Calculated properties

Within PBE, monoclinic Al₅In₂PAs₆ (Cm) (strained +5.4% in shear between [100] and [010]) is found to have a hole mass (harmonic mean over directions) of 0.186 m_e, an energy relative to the unstrained cell of 6.457 meV/atom and a shear stress of 1.552 GPa.
Within PBE, monoclinic InSc₂YN₄ (P2/m) (-0.5% strain applied along the [001] axis) (remark: doubtful) is found to have a mean electronic relative permittivity of 10.10 and a long-wavelength refractive index (mean over directions) of 3.178.
tetragonal SiTeH₂ (P4/mmm) was studied in PBEsol, where its density of states within about 0.2 eV of the Fermi level equals 0.338 states/eV per atom.
Within MACE-MPA-0 (machine-learned potential), orthorhombic Ti₃LiO₄ (Cmmm) (at a pressure of 20 GPa) is found to have a volume of 8.5 Å³/atom.
rhombohedral Ni₄Hf₃ (R3̄) was studied in r²SCAN, where its formation energy equals -0.47 eV/atom.
cubic Cu₇Ni (Fm3̄m) (+2% isotropic strain within the (001) plane) was studied in GFN1-xTB (tight binding), where its volume equals 13.8 Å³/atom.
Within rev-vdW-DF2, rhombohedral SnZnO₃ (R3c) (-2.4% isotropic strain within the (0001) plane) is found to have a hole mass (harmonic mean over directions) of 1.938 m_e, an energy relative to the unstrained cell of 12.44 meV/atom and a mean in-plane stress, positive in tension of -8.023 GPa.
tetragonal ScRbF₄ (P4/mbm) was studied in PBE, where its lowest optical phonon at the zone centre (negative if imaginary) equals -58.12 cm⁻¹, its mean electronic relative permittivity equals 2.189, its long-wavelength refractive index (mean over directions) equals 1.480 and its birefringence (extraordinary less ordinary index) equals 0.013.